Calculated properties

calcium fluoride (Fm-3m), Au substitutional on Ca by HSE -> emission width at 300 K (electron capture at charge 0) 0.91 eV
diamond cubic Si (Fd-3m), Au on Si's site next to interstitial Cr, charge 0, spin 3/2, about C3v symmetry, nucleus: Si with 4 Si at 2.32 to 2.42 Å and 1 Cr at 2.51 Å, 2.51 Å from the atom with the most spin, mean of 3 alike by DD-PBE0 on HSE06 geometries (remark: may be spin-contaminated; sensitive to the k-mesh; the isotropic part lacks core polarization) -> isotropic ²⁹Si hyperfine coupling a 9.09 MHz, axial ²⁹Si hyperfine coupling b (A∥ = a + 2b) 1.57 MHz
diffusion of the pair of substitutional Ta and a vacancy on Si sites along the (114)[1-10] symmetric tilt grain boundary in C11b MoSi2 by GGA-PBEsol (remark: not checked against measurements; may depend on the cell's width; may be too low, as the bulk's cell is small) -> migration barrier in the easiest direction minus the bulk's, plus the segregation energy -2.39 eV
3C-silicon carbide, Au substitutional on Si, 3C polytype, charge -2, spin 1/2, about Cs symmetry, nucleus: Si with 4 C at 1.81 to 1.90 Å, 4.99 Å from the atom with the most spin by PBEsol on HSE06 geometries -> net spin on the atom (in its Voronoi cell) 0.006 electrons
gas-phase insertion reaction of SiF2 with VOCl3 giving VO(SiClF2)Cl2 by ωB97X-D3(BJ) (remark: a species has a lower, rearranged form) -> V-Cl distance (broken bond, in the product) 3.67 Å, V-Cl Mayer bond order (broken bond, in the product) 0.04, V-Si distance (new bond in the product) 2.42 Å, V-Si Mayer bond order (new bond in the product) 0.88, Si-Cl distance (new bond in the product) 2.02 Å, Si-Cl Mayer bond order (new bond in the product) 1.24
anatase TiO2 (I41/amd) with Ta on 3.12% of the Ti sites (9.1×10²⁰ cm⁻³), periodic array of neutral dopants, at the undoped r2SCAN lattice, site symmetry -42m by r²SCAN (remark: not checked against measurements) -> mean nearest-neighbor distance of Ta 1.970 Å, shortest nearest-neighbor distance of Ta 1.950 Å, longest nearest-neighbor distance of Ta 2.011 Å, displacement of Ta from the lattice site 0.00 Å, mean nearest-neighbor distance of the replaced atom in the undoped host 1.951 Å
the reaction RuCl2(CO)3* → RuCl2(CO)2* + CO* on Al-terminated RuAl(100) precovered with 3.7 C2H5 per nm², 1.07 nm² cell by optB88-vdW//rev-vdW-DF2 (remark: the same calculation in rev-vdW-DF2 missed its lab check on clean surfaces' barriers; the layer rearranges into a higher form than its reference, and a lower one may exist) -> activation barrier from the adsorbed reactant 1.03 eV
gaseous MoOCl(OiPr), name: chloro(isopropoxo)oxomolybdenum by G0W0@ωB97X-D3(BJ)//ωB97X-D3(BJ) (remark: not checked against measurements) -> binding energy of occupied level 13 (counted from the highest, with levels of like energy grouped) 13.6 eV, binding energy of occupied level 14 (counted from the highest, with levels of like energy grouped) 13.6 eV, binding energy of occupied level 15 (counted from the highest, with levels of like energy grouped) 14.2 eV, binding energy of occupied level 16 (counted from the highest, with levels of like energy grouped) 14.4 eV, binding energy of occupied level 17 (counted from the highest, with levels of like energy grouped) 14.5 eV, binding energy of occupied level 18 (counted from the highest, with levels of like energy grouped) 15.5 eV
amorphous In-Ga-Zn-O (In:Ga:Zn = 1:2:1), O atom (neighbours Ga at 1.85 Å (which has 4 O), Zn at 1.92 Å (4 O), In at 2.06 Å (4 O); 3.04 Å from the defect) at an O vacancy holding one H (charge +1; as H on metal; the missing O was bonded to 1 In, 1 Ga and 1 Zn; nearest metals Zn at 2.0 Å, Ga at 2.0 Å, In at 2.9 Å, Ga at 3.1 Å and Ga at 3.2 Å) by r²SCAN (remark: not checked against measurements; a learned potential made the glass; without the cell's charged background, about 0.2 eV higher per unit of positive charge; with the core hole its sign may differ) -> initial-state O 1s binding-energy shift (relative to its element's mean in the defect-free film) 0.61 eV, initial-state O 1s binding-energy shift (relative to the same atom without the defect) 0.36 eV
Y solute at the Σ7(21-30)[0001] STGB in hcp Ru, 0.61 nm² per solute atom by RPBE (remark: the same calculation in r2SCAN missed its lab check) -> segregation energy from a substitutional site in bulk Ru (negative if bound) (most stable site) -3.10 eV
splitting of chemisorbed AlHCl into adsorbed AlH and a chlorine adatom on Al-terminated Ni2Al3(10-11) by optB88-vdW//rev-vdW-DF2 (remark: the same calculation in rev-vdW-DF2 missed its lab check) -> activation barrier from the adsorbed reactant 0.21 eV
cleavage of the Si–O bond by aqueous HF2⁻ in the Si(OSiH3)F2-OSiH3 cluster model of SiO2, associative pathway, 6 additional explicit waters, etchant concentration 1 mol/L by ωB97M-V/C-PCM//B3LYP-D4 (remark: this method missed its lab check; the change with temperature is unreliable) -> log10 of the Eyring rate per bond in s⁻¹ (80 °C, 1 mol/L of etchant) 5.4